Calculated properties

a-InGaZnO4 (cooling rate 3 K/ps), O atom (neighbours In at 2.19 Å (which has 4 O), In at 2.20 Å (5 O), In at 2.22 Å (5 O), In at 2.30 Å (6 O); 2.65 Å from the defect) at an O vacancy holding one H (charge +1; as H on metal; the missing O was bonded to 2 In and 1 Zn; nearest metals Zn at 1.8 Å, In at 2.1 Å, In at 2.1 Å, Ga at 3.3 Å and Zn at 3.5 Å)
functional: r2SCAN
remark: not checked against measurements; a learned potential made the glass; without the cell's charged background, about 0.2 eV higher per unit of positive charge; with the core hole its sign may differ
O 1s binding energy shift without final-state effects, relative to the O average in the defect-free film: 0.52 eV
initial-state O 1s core-level shift (CLS) from the same atom's binding energy in the pristine structure: 0.50 eV